Simulation summary

rhombohedral RuCoTi₂Si₂ (#160); RPA@r2SCAN; formation energy: -0.3 eV per atom
trigonal Sn₂TiZr₂Se₁₀ (#156), -0.8% uniaxial deformation along [11̄00]; HSE06+D3; calculated band gap: 0.8 eV